Calculated properties

According to r2SCAN+D3(BJ), ordered CuSbSe₀.₇₅S₀.₂₅Te [No. 6] (remark: doubtful: it includes the strain energy of another functional's geometry) has an energy of mixing from CuSbSeTe and CuSbSTe in the R-3m structure of 0.277 meV/atom.